Calculated properties

| crystal | symmetry | case | theory | remark | result |
|---|---|---|---|---|---|
| HfO$_{2}$ with the monoclinic P21/c structure, Er acceptors on 6.25% of the cation sublattice, O-site vacancies (1.56%) providing charge compensation | - | Hf$_{30}$Er$_{2}$O$_{63}$ SQS supercell, one configuration, matched to the polar phase's (111) plane at 0% biaxial strain, own lowest-energy orientation | DFT-PBEsol | not checked against measurements; the monoclinic phase is strongly distorted | minimum pseudocubic lattice parameter 5.073 angstrom; pseudocubic lattice parameter b$_{pc}$, with a$_{pc}$ ≤ b$_{pc}$ ≤ c$_{pc}$ 5.175 angstrom; max(a$_{pc}$, b$_{pc}$, c$_{pc}$) 5.380 angstrom |
| gaseous TeH(NCO) | - | name: hydrido(isocyanato)tellurium | B2GP-PLYP-D3(BJ)//ωB97X-D3(BJ) | not checked against measurements | IP_vert 8.78 eV; AIE 8.68 eV; VEA 0.42 eV; adiabatic electron affinity (EA_a) 1.60 eV; vertical electron detachment energy of the anion 2.87 eV |
| gas-phase reaction [InMe2I]2 → 2 InMe2I | - | - | a collision-limit estimate on CCSD(T)//PBE0-D3(BJ) | not checked against measurements | log10 of the upper-bound first-order rate constant (s⁻¹) in the high-pressure limit at 200 °C 6.2; log10 of the upper-bound first-order rate constant (s⁻¹) in the high-pressure limit at 300 °C 8.5; log10 of the upper-bound first-order rate constant (s⁻¹) in the high-pressure limit at 400 °C 10.1 |
| transition state for the gas-phase ligand-exchange reaction HfI$_{4}$ + SiH$_{2}$Cl$_{2}$ → HfClI$_{3}$ + SiH$_{2}$ClI | - | singlet PES | ωB97X-D3(BJ) | - | Si-I distance (forming bond) 2.75 angstrom; Mayer bond order of the forming Si-I bond 0.62 |
| gas-phase dissociation As(tBu)Cl2 → AsCl2 + tBu | - | - | r²SCAN-D4//ωB97X-D3(BJ) | not checked against measurements | bond dissociation energy at 0 K 2.18 eV |
| HF attack on an In(OH)F(H$_{2}$O)-NHIn(OH)$_{2}$(H$_{2}$O) cluster representing InN with In–N bond rupture in aqueous medium | - | 3 additional explicit waters, etchant concentration 1 mol/L, via initial coordination of the entering group to the metal | ωB97M-V/SMD//B3LYP-D4 | this method missed its lab check; the metal has fewer neighbors than in many solids, so may react far more easily than its film; the metal may hold too few waters; ωB97M-V's barriers on metals are below measured ones; forms with a further bridge, which can be much lower, were left out | free energy of activation ΔG$_{act}$ (25 °C, max. rise from reactants or any prior minimum) 59.6 kJ/mol; log10 of the Eyring rate constant per bond (s⁻¹) at 25 °C and 1 M etchant 2.4 |
| the reaction Ir(acac)3* → Ir(CH3C(O)CHC(CH2)O)(acac)2* + H* on Al/Ir-terminated IrAl(110) | - | acac: acetylacetonate | optB88-vdW//rev-vdW-DF2 | this method puts whole depositions too far uphill | ΔE$_{rxn}$ (species adsorbed separately) -1.41 eV |
| Hf1 O4 Zr1 | Pc, #7 | aluminum–aluminum complex (Al$_\text{Hf}$–Al$_\text{Zr}$), polar orthorhombic phase, Hf and Zr in alternate (001) planes, charge -2, atom: Al with 6 O at 1.88 to 2.16 Å, part of the defect | PBEsol ΔSCF on r²SCAN geometries | such values missed their lab check, which had only other elements | Al 2p XPS chemical shift vs. Al on the Hf site (q = -1) -0.39 eV |
| Ta2Si | I4/mcm | - | DFT-r2SCAN | not checked against measurements | S$_{e}$,closed/S$_{FS}$ (area ratio, closed electron pockets to total Fermi surface) 59 %; S$_{F}$,open/S$_{F}$,total 33 %; closed hole pocket share of the Fermi surface area 7 % |
| C at the Σ13 (510)[001] symmetric tilt grain boundary in fcc Cu | - | one solute atom per 0.98 nm² | RPBE | only its sign in r2SCAN was checked against measurements | Rice-Wang change in work of separation per solute atom, solute at its most stable site on either fracture surface (negative if embrittling) -0.16 eV |
| α-cristobalite SiO$_{2}$ cut along the (101) plane and hydroxylated to 4.9 Q³ Si–OH groups per nm² | - | etch step (*O)Si(CH3)3 + HCl(g) → *OH + SiCl(CH3)3(g) (HCl breaking the last Si-O back bond), simulation cell of 1.63 nm² | HSE06-D3(BJ)//r²SCAN+rVV10 | - | E$_{LUMO}$ of the reacted slab (E$_{vac}$ = 0, any gas product removed) -1.44 eV |
| clean α-Al$_{2}$O$_{3}$(0001) surface | - | C atom (bonded to H, 2 C and Co; one of 5 alike) of intact adsorbed CoCp(CO)2, surface coverage 0.73 nm⁻² | r²SCAN on r²SCAN+rVV10 geometries | - | net Bader charge of the carbon atom in the ground state -0.12 e; q$_{Bader}$(C) with the core hole (hole charge included) -1.23 e; adsorbate Bader electron gain in the core-hole state (overstates charge transfer) 0.10; difference between the highest and lowest initial-state C 1s shifts of like atoms 0.58 eV |
| NiAl | Pm-3m | Pd migration by the vacancy mechanism, on Ni's site, paired with a vacancy of Ni | PBEsol on r²SCAN geometries | not checked against measurements | binding energy of the solute–vacancy pair (positive values mean binding) 0.02 eV |
| tetragonal (P42/nmc) Hf0.5Zr0.5O2 with Sr on 3.12% of the cation sites and compensating vacancies on 1.56% of the O sites | - | clamped to the polar phase's (111) plane at -3% biaxial strain, in its own lowest orientation, one quasi-random Zr16Hf15SrO63 cell | DFT-r2SCAN | not checked against measurements; the tetragonal cell is distorted, and is tetragonal only on average | mean optical dielectric constant 4.71 |
| cyclo[C(CH$_{2}$CH$_{3}$)(SiCl$_{3}$)CHCHCHCH]* → cyclo[C(CH$_{2}$CH$_{3}$)(SiCl$_{2}$)CHCHCHCH]* + Cl* on Ni-terminated δ-Ni$_{2}$Si(100) (axes b < a < c) | - | - | r²SCAN+rVV10//rev-vdW-DF2 | the same calculation in rev-vdW-DF2 missed its lab check | activation energy from the adsorbed reactant 0.76 eV; TS energy vs. gas-phase reactant -1.53 eV |
| first transition state in the aqueous cleavage of the B-F bond of [B(OH)3-F]⁻ by OH⁻ | - | 3 further explicit waters, etchant at 1 mol/L, dissociative path; at this point: B-F breaks | ωB97M-V/SMD//B3LYP-D4 | continuum solvation is poor at so high a charge | B(central)–F(leaving) Wiberg index 0.27; IAO charge on the central B atom 0.91 e; q$_{IAO}$(leaving F) -0.64 e |
| the reaction chain-C6* → CCCCC* + C* on Si-terminated Mo3Si(110) | - | chain-C6: a chain of bare carbon atoms | RPBE//rev-vdW-DF2 | - | activation energy from the adsorbed reactant 1.06 eV |
| gaseous RhCl(CO)2⁺ | - | doublet, cation of: dicarbonylchlororhodium | ωB97X-D3(BJ) | - | min. Hirshfeld spin on one CO ligand 0.00; maximum Hirshfeld spin on an individual carbonyl ligand 0.02 |
| bixbyite In$_{2}$O$_{3}$ | Ia-3, #206 | lithium at the indium position (Li$_\text{In}$), charge 0, on the In site with 6 O at 2.13 to 2.23 Å, atom: In with 5 O at 2.09 to 2.21 Å, 3.4 Å from the defect | r²SCAN ΔSCF | such values missed their lab check, which had only other elements | In 3d core-level shift relative to the same site in the perfect crystal 0.13 eV; ΔE$_{B}$(In 3d) relative to the perfect-crystal In site average 0.15 eV; initial-state In 3d binding-energy shift with respect to the corresponding site in the pristine crystal 0.17 eV; final-state term of the In 3d CLS (referenced to the equivalent site in the defect-free bulk) -0.04 eV |
| β-phase Si$_{3}$N$_{4}$(0001) with mixed surface termination, 6.0 NH$_{2}$ plus 6.0 NH per nm² | - | etch step (*N)Si(OH)3 + HF(g) → *NH + SiF(OH)3(g) (HF breaking the last Si-N back bond; once the site has reacted with 2 H2O), surface area of 1.50 nm² per cell | ωB97M-V//r²SCAN+rVV10 | not checked against measurements | E$_{ads}$ of the reactant prior to reaction (more negative = stronger binding) -0.77 eV; reaction energy from the separated reactants to the separated products -0.51 eV; reaction energy to the adsorbed products, referenced to the separated reactants, excluding desorption -1.67 eV; desorption energy of the volatile product 1.16 eV |
| Ga1 In1 O4 Zn1 | R3m, #160 | aluminum at the gallium position (Al$_\text{Ga}$) | DD-RSH-CAM | the carriers may be the host's own; a charge may not be stable | q$_{max}$ (stable charge states) 2 e |
| single interstitial Al atom in a-WSi$_{2}$ | - | initially placed in the largest voids and relaxed, averaged over sites | DFT-r2SCAN | this method missed its lab check; a learned potential made the glass; other atoms move most in some hops; a lower path may be missing; single hops understate the barrier to diffusion | E$_{m}$ of the easiest single hop 1.20 eV; E$_{sol}$ at the TS of the minimum-barrier hop (vs. bulk Al) 1.02 eV |
| isolated system of one neutral scandium atom and one neutral osmium atom | - | lowest-energy state found, zero impact parameter, as a function of c.m. collision energy | scalar-relativistic PBE0 | not checked against measurements; lacks spin-orbit coupling, which matters here | minimum approach distance at an energy of 1 eV 1.593 angstrom; minimum approach distance at an energy of 3 eV 1.539 angstrom; minimum approach distance at an energy of 10 eV 1.426 angstrom; minimum approach distance at an energy of 30 eV 1.269 angstrom; minimum approach distance at an energy of 100 eV 1.051 angstrom |
| α-AlF$_{3}$(01-12) decorated with a single added AlF$_{3}$ unit | - | reaction Al* + TMEDA(g) → Al(TMEDA)* (TMEDA = tetramethylethylenediamine) at the added Al atom (originally bonded to 5 F), surface area of 1.92 nm² per cell | r²SCAN+rVV10 | not checked against measurements | reaction energy for uptake of the ligand -2.77 eV |